Relaxed structures from a DFT study of a Ga vacancy near the interface of pseudomorphic Al0.5Ga0.5N on GaN(0001)

They can include metastable forms and reference structures, such as a clean host or a free molecule. Learned potentials proposed many of the starting structures, and made any amorphous part.

A periodic cell (Al80Ga239N320, charge +4, net moment 1 μB), relaxed in HSE06:
639
Lattice="12.7344 11.0283 0 -12.7344 11.0283 0 0 0 25.6158" pbc="T T T"
N 0.009 1.845 0.746
N -4.773 4.6 0.682
N -1.582 4.596 0.739
N 1.579 4.6 0.681
N 0.007 7.346 0.696
N -6.367 7.358 0.684
N -3.176 7.352 0.728
N 3.171 7.364 0.73
N 6.389 7.371 0.669
N -11.136 10.12 0.738
N -7.96 10.12 0.696
N -4.769 10.106 0.729
N -1.588 10.105 0.683
N 1.592 10.115 0.727
N 4.776 10.113 0.679
N 7.971 10.122 0.72
N 11.148 10.115 0.68
N -6.362 12.85 0.731
N -9.553 12.854 0.681
N -3.179 12.865 0.681
N 0.005 12.871 0.722
N 3.184 12.87 0.677
N 6.372 12.874 0.721
N 9.554 12.873 0.681
N -4.747 15.632 0.67
N -1.575 15.631 0.72
N 1.598 15.628 0.677
N 4.782 15.631 0.723
N -3.168 18.39 0.719
N 0.007 18.387 0.679
N 3.191 18.39 0.726
N 4.792 4.605 0.798
Ga 3.144 3.654 1.235
Ga -3.191 3.679 1.327
Ga -4.78 6.434 1.327
Ga -1.588 6.438 1.344
Ga 1.584 6.427 1.333
Ga 4.792 6.509 1.262
Ga -9.544 9.192 1.343
Ga -6.371 9.188 1.329
Ga -3.172 9.188 1.338
Ga -0.002 9.188 1.327
Ga 3.187 9.216 1.332
Ga 6.375 9.216 1.313
Ga 9.564 9.202 1.331
Ga -7.969 11.944 1.334
Ga -4.751 11.937 1.333
Ga -1.585 11.942 1.321
Ga 11.133 11.947 1.323
Ga 1.6 11.959 1.334
Ga 4.773 11.957 1.32
Ga 7.966 11.963 1.333
Ga -6.293 14.681 1.262
Ga -3.155 14.699 1.314
Ga 0.02 14.711 1.333
Ga 3.186 14.707 1.322
Ga 6.374 14.714 1.337
Ga -4.756 17.472 1.307
Ga -1.572 17.471 1.331
Ga 1.595 17.462 1.323
Ga 4.783 17.467 1.339
Ga -0.002 20.219 1.325
Ga -0.002 3.68 1.352
Ga -11.141 11.947 1.352
N -3.175 3.683 3.298
N 0.035 3.682 3.347
N 3.198 3.686 3.264
N -4.777 6.442 3.295
N -1.58 6.432 3.309
N 1.611 6.388 3.345
N 4.795 6.475 3.288
N -9.546 9.206 3.309
N -6.381 9.21 3.303
N -3.178 9.189 3.301
N 0.008 9.168 3.301
N 3.189 9.19 3.302
N 6.373 9.201 3.287
N 9.558 9.197 3.295
N -1.586 11.938 3.292
N 1.597 11.947 3.297
N 4.775 11.949 3.289
N -11.122 11.98 3.347
N -7.988 11.988 3.346
N -4.771 11.951 3.303
N 7.962 11.958 3.295
N 11.139 11.951 3.293
N -6.32 14.7 3.288
N -3.167 14.702 3.288
N 0.014 14.706 3.295
N 3.188 14.707 3.289
N 6.374 14.712 3.299
N -4.764 17.466 3.284
N -1.579 17.47 3.296
N 1.598 17.468 3.291
N 4.779 17.471 3.301
N 0.007 20.233 3.296
Ga 4.812 4.616 3.374
Ga -0.02 1.829 3.93
Ga -4.775 4.604 3.925
Ga -1.591 4.599 3.926
Ga 1.638 4.553 3.933
Ga -3.183 7.35 3.924
Ga 0.005 7.337 3.937
Ga -6.37 7.361 3.927
Ga 3.181 7.366 3.899
Ga 6.406 7.379 3.894
Ga -11.137 10.114 3.926
Ga -7.968 10.123 3.937
Ga -4.772 10.1 3.915
Ga -1.585 10.1 3.924
Ga 1.587 10.116 3.913
Ga 4.781 10.123 3.916
Ga 7.971 10.126 3.91
Ga 11.146 10.113 3.924
Ga -9.564 12.929 3.933
Ga -6.355 12.856 3.9
Ga -3.166 12.862 3.916
Ga 0.006 12.869 3.917
Ga 3.186 12.874 3.922
Ga 6.366 12.876 3.919
Ga 9.546 12.875 3.924
Ga -4.73 15.641 3.894
Ga -1.566 15.631 3.909
Ga 1.605 15.63 3.923
Ga 4.778 15.629 3.921
Ga -3.161 18.392 3.914
Ga 0.015 18.389 3.922
Ga 3.188 18.385 3.924
N -0.042 1.817 5.891
N -4.772 4.607 5.886
N -1.56 4.587 5.891
N -3.169 7.341 5.887
N 0.06 7.27 5.903
N 3.183 7.33 5.872
N -6.376 7.381 5.889
N 6.402 7.359 5.867
N -11.132 10.148 5.891
N -4.778 10.097 5.88
N -1.58 10.082 5.888
N 1.578 10.105 5.878
N 4.775 10.101 5.885
N 7.976 10.123 5.876
N 11.142 10.106 5.885
N -7.997 10.206 5.904
N -6.382 12.874 5.872
N -3.183 12.863 5.885
N -0.003 12.867 5.881
N 3.179 12.866 5.884
N 6.361 12.87 5.882
N 9.541 12.876 5.886
N -4.746 15.643 5.867
N -1.567 15.636 5.874
N 1.601 15.632 5.883
N 4.777 15.633 5.883
N -3.176 18.381 5.88
N 0.012 18.394 5.884
N 3.187 18.406 5.887
N 1.831 4.314 6.077
N -9.675 13.218 6.077
Ga -3.196 3.68 6.525
Ga -4.782 6.445 6.522
Ga -1.589 6.421 6.535
Ga -9.557 9.202 6.535
Ga -6.387 9.212 6.526
Ga -3.178 9.172 6.524
Ga 0.009 9.159 6.525
Ga 9.556 9.19 6.523
Ga 3.158 9.252 6.525
Ga 6.4 9.261 6.522
Ga -4.731 11.892 6.526
Ga -1.573 11.928 6.52
Ga 11.093 11.926 6.533
Ga 1.586 11.957 6.52
Ga 4.771 11.964 6.521
Ga 7.95 11.966 6.523
Ga -3.097 14.695 6.521
Ga 0.024 14.706 6.52
Ga 3.19 14.709 6.52
Ga 6.364 14.712 6.52
Ga -4.738 17.478 6.538
Ga -1.573 17.472 6.521
Ga 1.601 17.468 6.522
Ga 4.773 17.468 6.523
Ga -0.003 20.221 6.525
Ga -0.067 3.598 6.569
Ga 1.648 6.394 6.582
Ga 4.799 6.832 6.631
Ga -11.245 11.934 6.569
Ga -7.962 12.016 6.582
Ga -6.006 14.523 6.632
N 2.807 3.461 6.678
N 3.044 3.597 8.09
N -3.2 3.673 8.477
N -0.045 3.65 8.492
N -4.784 6.437 8.476
N -1.599 6.426 8.485
N 1.591 6.417 8.493
N 4.764 6.432 8.459
N -9.562 9.194 8.485
N -6.379 9.201 8.475
N -3.19 9.189 8.478
N -0.001 9.176 8.474
N 3.178 9.176 8.472
N 6.358 9.179 8.469
N 9.539 9.184 8.478
N -11.189 11.927 8.492
N -1.597 11.941 8.472
N 1.586 11.939 8.475
N 4.767 11.94 8.473
N 7.944 11.942 8.478
N 11.117 11.937 8.482
N -7.973 11.959 8.493
N -4.788 11.951 8.472
N -6.372 14.694 8.459
N -3.193 14.701 8.468
N -0.004 14.7 8.475
N 3.179 14.701 8.475
N 6.358 14.702 8.477
N -4.779 17.457 8.477
N -1.597 17.456 8.476
N 1.588 17.461 8.476
N 4.769 17.464 8.479
N -0.013 20.213 8.477
Ga 4.771 4.592 9.015
Ga -4.793 4.598 9.118
Ga -1.637 4.597 9.138
Ga 1.513 4.59 9.083
Ga -6.375 7.351 9.117
Ga -3.199 7.351 9.124
Ga -0.026 7.355 9.13
Ga 6.404 7.367 9.149
Ga -11.163 10.075 9.138
Ga -7.969 10.088 9.13
Ga -4.781 10.097 9.126
Ga -1.596 10.105 9.118
Ga 1.578 10.112 9.125
Ga 4.77 10.116 9.123
Ga 7.956 10.113 9.127
Ga 11.13 10.099 9.126
Ga -9.595 12.803 9.083
Ga -3.177 12.859 9.122
Ga -0.004 12.863 9.12
Ga 3.178 12.868 9.117
Ga 6.354 12.868 9.121
Ga 9.528 12.865 9.126
Ga -4.741 15.644 9.149
Ga -1.584 15.622 9.124
Ga 1.592 15.622 9.117
Ga 4.767 15.622 9.119
Ga -3.171 18.384 9.128
Ga 0 18.372 9.12
Ga 3.178 18.371 9.123
Ga -0.049 1.813 9.154
Ga 3.148 7.368 9.158
Ga -6.37 12.828 9.158
N 1.595 4.577 11.014
N 4.734 4.571 10.959
N -9.566 12.88 11.014
N -0.019 1.829 11.086
N -4.781 4.596 11.069
N -1.604 4.59 11.08
N -3.193 7.349 11.075
N -0.003 7.344 11.069
N 3.173 7.344 11.077
N 6.359 7.341 11.07
N -6.373 7.357 11.067
N -11.154 10.105 11.08
N -7.968 10.114 11.069
N -4.786 10.109 11.073
N -1.594 10.105 11.066
N 1.584 10.1 11.073
N 4.769 10.102 11.066
N 7.945 10.1 11.075
N 11.134 10.104 11.073
N -6.379 12.862 11.077
N -3.19 12.864 11.065
N -0.01 12.861 11.072
N 3.178 12.863 11.067
N 6.355 12.861 11.074
N 9.541 12.864 11.073
N -4.788 15.62 11.07
N -1.605 15.617 11.073
N 1.586 15.622 11.067
N 4.766 15.621 11.073
N -3.195 18.373 11.075
N -0.006 18.379 11.069
N 3.174 18.379 11.075
Ga -3.202 3.671 11.728
Ga -0.014 3.669 11.708
Ga 3.165 3.666 11.708
Ga -4.788 6.431 11.722
Ga -1.604 6.432 11.717
Ga 1.577 6.42 11.715
Ga 4.764 6.419 11.691
Ga -9.558 9.183 11.717
Ga -6.376 9.186 11.725
Ga -3.187 9.188 11.712
Ga -0.009 9.186 11.725
Ga 3.178 9.196 11.719
Ga 6.355 9.19 11.729
Ga 9.543 9.187 11.717
Ga -11.157 11.942 11.708
Ga -7.978 11.943 11.716
Ga -4.772 11.941 11.719
Ga -1.596 11.94 11.721
Ga 1.588 11.947 11.71
Ga 4.764 11.946 11.722
Ga 7.947 11.946 11.714
Ga 11.118 11.936 11.733
Ga -6.385 14.702 11.691
Ga -3.187 14.694 11.728
Ga -0.002 14.701 11.71
Ga 3.175 14.701 11.72
Ga 6.359 14.704 11.71
Ga -4.778 17.459 11.734
Ga -1.593 17.458 11.714
Ga 1.584 17.456 11.722
Ga 4.771 17.46 11.71
Ga -0.014 20.21 11.729
N 0.03 3.694 13.649
N 4.799 6.435 13.633
N -11.114 11.967 13.649
N -6.354 14.725 13.633
N -3.219 3.656 13.684
N 3.148 3.657 13.656
N -4.812 6.415 13.681
N -1.567 6.449 13.659
N 1.557 6.404 13.668
N -9.526 9.208 13.659
N -6.404 9.175 13.681
N -3.16 9.208 13.658
N -0.035 9.168 13.681
N 3.209 9.2 13.659
N 6.329 9.165 13.682
N 9.574 9.204 13.661
N -8.002 11.934 13.668
N -1.629 11.927 13.68
N 4.739 11.924 13.68
N 11.106 11.927 13.687
N -4.754 11.966 13.659
N 1.616 11.96 13.657
N 7.982 11.96 13.66
N -3.224 14.684 13.681
N 0.023 14.719 13.657
N 3.148 14.684 13.68
N 6.392 14.719 13.658
N -4.812 17.44 13.682
N 1.556 17.442 13.681
N -1.568 17.476 13.659
N 4.801 17.479 13.657
N -0.036 20.2 13.685
Ga -0.004 1.838 14.283
Al -4.784 4.594 14.271
Ga -1.596 4.595 14.285
Al 1.584 4.59 14.271
Ga 4.769 4.592 14.287
Al -0.008 7.348 14.269
Ga 3.181 7.346 14.279
Al 6.357 7.345 14.267
Al -6.375 7.35 14.27
Ga -3.189 7.353 14.286
Ga -11.145 10.109 14.285
Al -7.967 10.107 14.269
Ga -4.779 10.108 14.287
Al -1.599 10.106 14.271
Ga 1.588 10.109 14.286
Al 4.768 10.107 14.273
Ga 7.955 10.108 14.288
Al 11.135 10.105 14.275
Al -9.56 12.864 14.271
Ga -6.374 12.868 14.279
Al -3.189 12.863 14.273
Ga -0.002 12.865 14.284
Al 3.177 12.864 14.269
Ga 6.363 12.866 14.285
Al 9.541 12.863 14.274
Al -4.786 15.619 14.267
Ga -1.593 15.622 14.286
Al 1.586 15.62 14.269
Ga 4.772 15.623 14.283
Ga -3.184 18.38 14.289
Al -0.005 18.377 14.272
Ga 3.181 18.378 14.285
N 0.026 1.855 16.235
N -4.811 4.577 16.163
N -1.564 4.609 16.236
N 1.559 4.573 16.159
N 4.798 4.609 16.234
N -6.403 7.335 16.162
N -0.032 7.33 16.16
N 6.326 7.328 16.158
N -3.158 7.368 16.238
N 3.21 7.363 16.231
N -11.118 10.128 16.236
N -7.995 10.095 16.16
N -4.751 10.126 16.238
N -1.627 10.088 16.162
N 1.617 10.123 16.237
N 4.739 10.087 16.163
N 7.982 10.123 16.239
N 11.105 10.089 16.165
N -3.22 12.846 16.163
N 3.147 12.846 16.161
N 9.514 12.846 16.164
N -9.587 12.85 16.16
N -6.345 12.885 16.231
N 0.025 12.881 16.236
N 6.392 12.881 16.237
N -4.817 15.601 16.158
N -1.569 15.638 16.237
N 1.555 15.604 16.161
N 4.8 15.64 16.236
N -3.161 18.394 16.24
N -0.037 18.361 16.163
N 3.209 18.398 16.237
Ga -3.197 3.67 16.81
Al 0.002 3.678 16.807
Ga 3.17 3.669 16.817
Ga -4.789 6.428 16.81
Al -1.589 6.435 16.805
Ga 1.579 6.425 16.812
Al 4.776 6.434 16.809
Al -9.549 9.194 16.804
Ga -6.381 9.185 16.81
Al -3.181 9.192 16.806
Ga -0.013 9.183 16.809
Al 3.185 9.191 16.804
Ga 6.353 9.182 16.81
Al 9.552 9.192 16.807
Ga -7.972 11.942 16.812
Al -4.774 11.95 16.805
Ga -1.604 11.94 16.81
Al 1.594 11.949 16.804
Ga 4.762 11.942 16.809
Al 7.959 11.95 16.806
Ga 11.129 11.941 16.81
Al -11.141 11.951 16.807
Al -6.367 14.706 16.809
Ga -3.198 14.698 16.81
Al 0.003 14.706 16.804
Ga 3.171 14.698 16.808
Al 6.369 14.707 16.804
Ga -4.791 17.453 16.81
Al -1.589 17.463 16.806
Ga 1.58 17.455 16.809
Al 4.777 17.464 16.805
Ga -0.013 20.212 16.81
N 0.035 3.697 18.701
N -1.559 6.453 18.698
N 4.807 6.45 18.702
N -9.518 9.212 18.698
N -3.152 9.21 18.699
N 3.216 9.206 18.698
N 9.584 9.21 18.699
N -11.108 11.969 18.701
N -4.746 11.968 18.699
N 1.624 11.966 18.697
N 7.992 11.967 18.699
N -6.337 14.724 18.702
N 0.033 14.724 18.697
N 6.4 14.725 18.697
N -1.559 17.482 18.698
N 4.808 17.483 18.698
N -3.215 3.659 18.767
N 3.152 3.659 18.774
N -4.808 6.416 18.767
N 1.56 6.414 18.77
N -6.401 9.174 18.767
N -0.033 9.171 18.767
N 6.334 9.17 18.768
N -7.993 11.932 18.77
N -1.625 11.928 18.767
N 4.742 11.928 18.766
N 11.111 11.931 18.767
N -3.218 14.687 18.768
N 3.151 14.686 18.765
N -4.81 17.442 18.769
N 1.56 17.444 18.766
N -0.032 20.202 18.767
Ga 0.006 1.843 19.337
Al -4.783 4.593 19.334
Ga -1.586 4.601 19.336
Al 1.584 4.592 19.341
Ga 4.783 4.6 19.343
Al -6.374 7.349 19.335
Al -0.008 7.349 19.335
Al 6.36 7.349 19.338
Ga -3.177 7.357 19.336
Ga 3.19 7.357 19.339
Ga -11.135 10.114 19.336
Al -7.966 10.105 19.335
Ga -4.769 10.113 19.336
Al -1.599 10.106 19.335
Ga 1.598 10.114 19.334
Al 4.768 10.107 19.333
Ga 7.966 10.116 19.334
Al 11.137 10.107 19.335
Al -9.558 12.863 19.341
Ga -6.36 12.871 19.34
Al -3.19 12.862 19.334
Ga 0.007 12.871 19.334
Al 3.177 12.864 19.333
Ga 6.374 12.873 19.334
Al 9.544 12.865 19.335
Al -4.782 15.619 19.338
Ga -1.583 15.628 19.333
Al 1.586 15.621 19.332
Ga 4.782 15.629 19.334
Ga -3.175 18.386 19.333
Al -0.005 18.378 19.334
Ga 3.191 18.386 19.335
N -4.809 4.577 21.229
N 1.56 4.575 21.24
N -6.401 7.335 21.23
N -0.035 7.332 21.231
N 6.332 7.333 21.235
N -7.993 10.091 21.231
N -1.625 10.089 21.23
N 4.74 10.091 21.228
N 11.11 10.093 21.23
N -3.217 12.846 21.229
N 3.149 12.848 21.227
N 9.518 12.849 21.23
N -9.585 12.85 21.24
N -4.81 15.603 21.236
N 1.559 15.606 21.226
N -0.032 18.364 21.228
N 0.031 1.857 21.301
N -1.56 4.614 21.301
N 4.807 4.614 21.314
N -3.152 7.37 21.3
N 3.216 7.37 21.306
N -11.11 10.13 21.3
N -4.745 10.127 21.3
N 1.622 10.127 21.298
N 7.991 10.13 21.297
N -6.336 12.886 21.307
N 0.031 12.885 21.297
N 6.398 12.887 21.297
N -1.559 15.643 21.296
N 4.807 15.644 21.296
N -3.151 18.4 21.297
N 3.215 18.402 21.299
Ga -3.194 3.674 21.861
Al 0.002 3.679 21.864
Ga 3.175 3.672 21.867
Ga -4.785 6.429 21.861
Al -1.587 6.437 21.866
Ga 1.579 6.431 21.859
Al 4.782 6.44 21.869
Al -9.545 9.194 21.866
Ga -6.376 9.185 21.862
Al -3.177 9.193 21.863
Ga -0.009 9.186 21.861
Al 3.189 9.199 21.861
Ga 6.359 9.193 21.855
Al 9.559 9.197 21.859
Ga -7.967 11.939 21.859
Al -4.766 11.948 21.862
Ga -1.598 11.941 21.859
Ga 4.766 11.947 21.857
Ga 11.133 11.944 21.862
Al -11.14 11.95 21.864
Al 1.598 11.953 21.86
Al 7.965 11.955 21.86
Al -6.359 14.707 21.869
Ga -3.186 14.698 21.855
Al 0.009 14.709 21.859
Ga 3.176 14.701 21.858
Al 6.373 14.711 21.861
Ga -4.779 17.46 21.854
Al -1.582 17.467 21.859
Ga 1.585 17.458 21.859
Al 4.782 17.466 21.862
Ga -0.008 20.215 21.86
N -3.214 3.662 23.827
N 0.035 3.696 23.767
N -4.807 6.418 23.826
N 1.558 6.417 23.828
N -1.553 6.454 23.769
N 4.813 6.457 23.784
N -9.514 9.216 23.768
N -6.4 9.175 23.829
N -3.145 9.211 23.764
N -0.031 9.17 23.828
N 3.22 9.215 23.763
N 6.338 9.18 23.82
N 9.591 9.217 23.759
N -7.991 11.927 23.828
N -1.621 11.927 23.824
N 4.744 11.932 23.822
N 11.113 11.934 23.829
N -11.109 11.97 23.767
N -4.735 11.967 23.765
N 1.63 11.97 23.76
N 7.998 11.974 23.76
N -6.328 14.726 23.784
N -3.207 14.685 23.821
N 0.042 14.727 23.759
N 3.154 14.688 23.821
N 6.405 14.729 23.76
N -4.8 17.447 23.821
N 1.563 17.446 23.823
N -1.55 17.485 23.759
N 4.813 17.486 23.762
N -0.029 20.204 23.826
N 3.156 3.661 23.853
Ga 0.005 1.843 24.388
Al -4.778 4.598 24.392
Ga -1.588 4.6 24.387
Al 1.578 4.601 24.381
Ga 4.789 4.603 24.379
Al -6.369 7.352 24.393
Ga -3.178 7.355 24.383
Al -0.004 7.353 24.396
Ga 3.178 7.368 24.37
Al 6.381 7.366 24.374
Ga -11.136 10.113 24.386
Al -7.96 10.106 24.397
Ga -4.766 10.107 24.381
Al -1.592 10.108 24.391
Ga 1.595 10.12 24.38
Al 4.776 10.116 24.386
Ga 7.971 10.123 24.374
Al 11.145 10.112 24.39
Al -9.553 12.853 24.381
Ga -6.357 12.854 24.371
Al -3.178 12.864 24.387
Ga 0.009 12.873 24.378
Al 3.183 12.87 24.388
Ga 6.374 12.876 24.378
Al 9.549 12.871 24.39
Al -4.757 15.629 24.374
Ga -1.574 15.63 24.375
Al 1.595 15.625 24.388
Ga 4.783 15.63 24.38
Ga -3.165 18.392 24.373
Al 0.005 18.382 24.389
Ga 3.192 18.385 24.382
